First-principles data

## NH₂ adsorbed on Ru(0001), A = 1.02 nm²
RPBE//rev-vdW-DF2 results
remark: lies above a mixture of thinner and denser layers in rev-vdW-DF2
mean formation energy per adsorbate (5.9 per nm², against NH3(g) and H2(g)): -0.07 eV